compound & space group & theory & result \\
\hline
trigonal WReS3Te & No. 156 & vdW-DF-cx & N(E) within ~0.2 eV of EF 0.441 states/eV per atom; largest local spin magnetic moment μ_spin 0.000 μ_B \\
trigonal In2GaAlN4 & No. 156 & LDA & computed smallest valence-to-conduction band gap at the same k-point 0.534 eV \\